Calculations on a Si dangling bond (backed by two Ge and one Si) with added OH near the interface of HfO2/SiO2 on Si0.75Ge0.25(001) strained to Si (0.6 Å into the Si0.75Ge0.25 from interface 4, the lower (001) face of Si0.75Ge0.25 against SiO2) with HISS (remark: one site in one model; the site was built around H, so may be tight; a lower structure may be missing; not checked against measurements) yield a passivation reaction energy (negative if exothermic) exchanging atoms with O2 molecules and H2 molecules (Fermi level at mid-gap of Si0.75Ge0.25) of -4.08 eV and a passivation reaction energy (negative if exothermic) from H2O, releasing 1/2 H2 (Fermi level at mid-gap of Si0.75Ge0.25) of -1.32 eV.
With HSE06 on r²SCAN geometries, we obtain for an O atom (bonded to 2 In and 1 Zn; 2.90 Å from the defect) (the lower in coupling of 2 such) at an O vacancy (charge 0; the missing O was bonded to 1 In, 2 Ga and 1 Zn; nearest metals In at 1.2 Å, Ga at 1.7 Å, Ga at 2.3 Å, Zn at 2.6 Å and In at 3.6 Å) in InGaZnO4 quenched into the amorphous state at 270 K ps⁻¹ (remark: such values missed their lab check; a learned potential made the glass) a quadrupole coupling C_Q of ¹⁷O of 4.96 MHz.
With r²SCAN on r²SCAN+rVV10 geometries, we obtain for an N atom (in C10H31N5Ta; bonded to H, 2 C and Ta) of reacted Ta(NMe2)5 (turned into C10H31N5Ta (with H from the slab, on O)) on α-cristobalite SiO2(101) with 4.9 single silanols per nm² (coverage 0.61 per nm²) (remark: other products may be lower) a Bader charge of N (ground state) of -1.20 e, a Bader charge of N (with the core hole, counting its charge) of -1.21 e and an adsorbate's gain of Bader electrons with the core hole (which overstates the charge transfer) of 0.06.
With scalar-relativistic LDA, we obtain for the titanium–thallium neutral-atom pair in isolation (zero of energy at infinitely separated atoms, lowest electronic state obtained) (remark: not checked against measurements) an interaction energy (0.7 Å apart) of 748.6 eV, an interaction energy (0.8 Å apart) of 445.4 eV and an interaction energy (0.9 Å apart) of 276.1 eV.
With CCSD(T)//PBE0-D3(BJ), we obtain for the gas-phase reaction AlMe2(NEt2) → AlMe(NEt2) + Me (remark: not checked against measurements) a bond dissociation enthalpy at 298 K of 347.6 kJ/mol.
With r²SCAN+rVV10//rev-vdW-DF2, we obtain for MoN(CO)3/β-Mo2N(001) (mixed Mo/N termination) (remark: the same calculation in rev-vdW-DF2 missed its lab check) a formation energy (against Mo(s), CH4(g), H2O(g), NH3(g) and H2(g)) of 4.31 eV.
With B2GP-PLYP-D3(BJ)//ωB97X-D3(BJ), we obtain for the gas-phase dissociative ionization e⁻ + BCl(NEt2) → B(NEt2)⁺ + Cl + 2 e⁻ (remark: not checked against measurements) a thermochemical threshold energy at 0 K of 11.66 eV.
With r²SCAN+rVV10, we obtain for a freestanding (101)-oriented HfO2 thin film 8 cation layers thick, cut from the ferroelectric orthorhombic Pca2_1 phase ([001] polar axis, oxygen replaced with nitrogen on the positive face and with fluorine on the negative, 1 per face per 36 Å² cell) (remark: not checked against measurements; the k-mesh can miss a band edge) an electron affinity (from the bulk band edge, polarization's positive face) of 1.95 eV and an electron affinity (from the bulk band edge, polarization's negative face) of 2.68 eV.
Calculations on a missing Ca atom in Al4Ca in I4/mmm, No. 139 with r²SCAN + dilute-defect thermodynamics with r²SCAN vibrations (remark: this method missed its lab check on diffusion in compounds) yield a log10 of the equilibrium concentration per lattice site at 400 °C (stoichiometric crystal) of -6.5, a log10 of the equilibrium concentration per lattice site at 400 °C (0.2 at.% excess Al) of -3.2 and a log10 of the equilibrium concentration per lattice site at 400 °C (0.2 at.% excess Ca) of -19.5.
With r²SCAN with semicore states, we obtain for an O atom (bonded to 5 In at 2.23 to 2.39 Å) in non-crystalline In-Ga oxide of metal composition In:Ga = 2:1 (defect-free quenched configuration #2) (remark: such values missed their lab check; a learned potential made the glass) a quadrupole coupling C_Q of ¹⁷O of -2.27 MHz.
With r²SCAN+rVV10, we obtain for polar Pca2₁ ZrO2 containing Zn on 6.25% of cation sites together with compensating O-site vacancies on 3.12% of O sites (fully relaxed, single Zr30Zn2O62 SQS) (remark: not checked against measurements) a mean optical permittivity of 4.96.
With hybrid DFT (HSE06), we obtain for a Cu-on-La substitution in hexagonal La2O3 in P-3m1, No. 164 (ground-state configuration in each charge state) (remark: the supercell may bias an open shell's anisotropy; it may have changed its form; not checked against measurements) a change in formation energy at -2% biaxial strain in the (001) plane (charge -1, Fermi level at the valence band top) of -116 meV.
Calculations on the surface vacancy on fcc Al(111) (without surface reconstruction) with RPBE (remark: the same calculation in r2SCAN missed its lab check on pure metals' adatoms) yield a migration barrier of 0.49 eV and an activation energy of diffusion, formation plus migration of 1.03 eV.
With transition-state theory on optB88-vdW//r²SCAN+rVV10, we obtain for the reaction OH* + BuSH → SBu* + H2O (BuSH = butanethiol) on Cu2O(100) with 5.6 bridging OH/nm² (model of native copper oxide) (1.43 nm² supercell, gas pressure 10 Pa) (remark: r2SCAN+rVV10 missed its lab check on sticking probabilities) a log10 of the net rate per site in s⁻¹, ignoring competing reactions (150 °C) of 1.5, a log10 of the net rate per site in s⁻¹, ignoring competing reactions (250 °C) of 1.0, a log10 of the net rate per site in s⁻¹, ignoring competing reactions (350 °C) of 0.8 and a log10 of the net rate per site in s⁻¹, ignoring competing reactions (450 °C) of 0.6.
Calculations on the reaction CCC(C)O* → CCCC* + O* on Ru(10-11) with rev-vdW-DF2 (remark: this method missed its lab check) yield an activation barrier from the adsorbed reactant of 1.21 eV.
Calculations on interstitial O2 in amorphous In-Zn-O (In:Zn = 1:3) with HISS (remark: a learned potential made the glass; not checked against measurements, and a related check on crystals missed) yield a standard deviation over sites beside voids of the transition level (0/-2) of 0.20 eV, a standard deviation over sites beside voids of the transition level (0/-1) of 0.38 eV and a standard deviation over sites beside voids of the transition level (-1/-2) of 0.14 eV.
Calculations on the aqueous cleavage of the Sc-O bond of Sc(OH)F(H2O)-OSc(OH)2(H2O) (a cluster model of Sc2O3) by HF with H3O⁺ (3 further explicit waters, etchant at 1 mol/L, its parts already together, a path on which the metal first binds the new group) with PBE0-D3(BJ)/SMD//B3LYP-D4 (remark: this method missed its lab check; includes the metal's uptake of water; the metal may hold too few waters; forms with a further bridge, which can be much lower, were left out) yield a Gibbs energy of the reactant complex relative to the separated reactants (25 °C) of -131.1 kJ/mol, a Gibbs energy of the first transition state relative to the separated reactants (Sc-F forms, 25 °C) of -122.2 kJ/mol, a Gibbs energy of the intermediate relative to the separated reactants (with the bond whole and a new group other than water on the metal, 25 °C) of -169.7 kJ/mol, a Gibbs energy of the second transition state relative to the separated reactants (Sc-O breaks, 25 °C) of -127.4 kJ/mol and a Gibbs energy of the product complex relative to the separated reactants (25 °C) of -152.0 kJ/mol.
Calculations on randomly placed C atoms on N sites in TaN in Fm-3m (12.0 per 100 lattice sites, or 24% of the N sites) with r²SCAN on PBEsol geometries (remark: the perfect host distorts too) yield a density of states at the Fermi level of 0.30 states/(eV atom).
With ωB97M-V//ωB97X-D3(BJ), we obtain for the gas-phase dissociative ionization e⁻ + InCl3(py) → InCl3 + pyridine⁺ + 2 e⁻ (py: pyridine) (remark: not checked against measurements) a thermochemical threshold energy at 0 K of 10.53 eV.
Calculations on an oxygen divacancy in monoclinic ZrO2 in P2_1/c, No. 14 (charge +1, spin 1/2, on the O site with 4 Zr at a mean 2.21 Å and the O site with 3 Zr at a mean 2.09 Å, about C1 symmetry, nucleus: Zr with 7 O at 2.06 to 2.27 Å, 3.41 Å from the atom with the most spin) with PBEsol on HSE06 geometries (remark: hardly checked against measurements for such a metal; much of the isotropic part may be the PAW potential's error; the isotropic part is numerically unsure by about 3 MHz; the orbital term is left out, and may be large; the isotropic part lacks core polarization) yield an isotropic ⁹¹Zr hyperfine coupling a of -6.74 MHz.
With r²SCAN+rVV10, we obtain for a free-standing (001) film of 6 cation layers cut from monoclinic (P21/c) Hf0.5Zr0.5O2 (Hf and Zr in alternate planes, with 4 H2O taken up on each face per 27 Å² cell) (remark: not checked against measurements; some molecules are loosely bound and turn easily; sensitive to the arrangement of H) a mean bond length in cation layer 1 (counted from the face with the higher vacuum level) of 2.135 Å, a mean bond length in cation layer 2 (counted from the face with the higher vacuum level) of 2.134 Å, a mean bond length in cation layer 3 (counted from the face with the higher vacuum level) of 2.135 Å, a mean bond length in cation layer 4 (counted from the face with the higher vacuum level) of 2.135 Å, a mean bond length in cation layer 5 (counted from the face with the higher vacuum level) of 2.136 Å and a mean bond length in cation layer 6 (counted from the face with the higher vacuum level) of 2.141 Å.
With r²SCAN-D4/SMD//B3LYP-D4, we obtain for the aqueous cleavage of the Ge-Si bond of Ge(SiH3)(OH)2-SiH3 (a cluster model of SiGe) by acid hydrolysis with H3O⁺ (3 further explicit waters, etchant at 1 mol/L, an alternative to the lowest path found, dissociative path) (remark: this method missed its lab check; rough, as a constrained structure stands in for a saddle; probably too high, as the hydronium must stay beside the bond; ωB97M-V's barriers for Ge and SiGe are far above those from measured etch rates) a Gibbs energy barrier at 25 °C (largest rise from the reactants or any minimum reached first) of 182.1 kJ/mol.
With DFT (r2SCAN), we obtain for nonpolar o-Hf0.5Zr0.5O2 (Pbcn) with a cation-site Sn fraction of 6.25% and uncompensated vacancies on 3.12% of the O sites (fully relaxed, single Hf15Zr15Sn2O62 SQS) (remark: not checked against measurements) a shortest edge of the pseudocubic cell of 4.949 Å, a middle edge of the pseudocubic cell of 5.218 Å and a longest edge of the pseudocubic cell of 5.714 Å.
Calculations on C2H4 adsorbed on Mo(321) with detailed balance with unit sticking on RPBE//rev-vdW-DF2 (remark: the same calculation in rev-vdW-DF2 missed its lab check on binding energies) yield a log10 of the desorption rate constant in s⁻¹ (200 °C) of 8.5, a log10 of the desorption rate constant in s⁻¹ (300 °C) of 10.0 and a log10 of the desorption rate constant in s⁻¹ (400 °C) of 11.1.
With DFT (r2SCAN), we obtain for Ti2SnC MAX phase (remark: not checked against measurements) a share of the projected density of states at the Fermi level (Ti s orbitals) of 1 %, a share of the projected density of states at the Fermi level (Ti p orbitals) of 1 %, a share of the projected density of states at the Fermi level (Ti d orbitals) of 82 %, a share of the projected density of states at the Fermi level (Sn s orbitals) of 1 %, a share of the projected density of states at the Fermi level (Sn p orbitals) of 11 % and a share of the projected density of states at the Fermi level (Sn d orbitals) of 1 %.
Calculations on the removal of one surface atom as WF4(g) on clean W(110) surface after uptake of 4.7 F atoms/nm² (surface area of 0.85 nm² per cell) with RPBE//r²SCAN+rVV10 (remark: not checked against measurements; an upper bound) yield a removal energy (at the easiest site found, with any ligands taken from the surface) of 5.29 eV.
With HSE06-D3(BJ)//r²SCAN+rVV10, we obtain for the reaction O-H* + MoCl5 → O-MoCl4* + HCl on amorphous Ta2O5 with 4.7 OH per nm² (1.27 nm² cell) (remark: r2SCAN+rVV10 missed its lab check on barriers; a higher saddle may lie on the way; one patch of a glass that a learned potential made; other bonds change too; the slab has a lower form) a transition-state energy (relative to the separated reactants) of -2.45 eV.
Calculations on a Mo-on-Al substitution in sapphire (Al2O3) (ground-state configuration in each charge state) with DFT (r2SCAN) (remark: not checked against measurements) yield a relaxation volume (charge +1, Fermi level at the valence band top) of 8.3 Å³ and a relaxation volume (charge +1, Fermi level at the conduction band bottom) of 16.3 Å³.
Calculations on gaseous InMe3(C2H4) (name: (ethylene)trimethylindium) with CCSD(T)//ωB97X-D3(BJ) (remark: not checked against measurements) yield a vertical ionization energy of 8.77 eV, an adiabatic ionization energy of 7.77 eV, an adiabatic electron affinity of 0.33 eV and an anion vertical detachment energy of 1.56 eV.
Calculations on the gas-phase dissociative electron attachment e⁻ + InMe(O2CH) → In(O2CH) + CH3⁻ with r²SCAN-D4//ωB97X-D3(BJ) (remark: not checked against measurements) yield a thermochemical threshold energy at 0 K of 0.85 eV.
With PBEsol on r²SCAN+rVV10 geometries, we obtain for a vacancy of Pb paired with a vacancy of O at the head-to-tail 90° domain wall on (101) in tetragonal PbTiO3 (charge 0, defect at (0, 0, 0) and (-0.5, 0, -0.5) of the non-polar parent's cell, one defect per 89 Å² of wall) (remark: not checked against measurements) a binding energy to the wall (positive if they attract) of 0.225 eV and a size of its energy difference between the two domains of 0.004 eV.
Calculations on an O vacancy near the interface of amorphous SiO2 on amorphous InGaZnO4 (model 2) (2.3 Å into the amorphous InGaZnO4 from interface 1) with HISS (remark: one site in one model; shallow levels aren't counted; the defect moves or rebonds away from this site; a lower structure may be missing) yield a stable charge across the gap of amorphous InGaZnO4 of 2 e.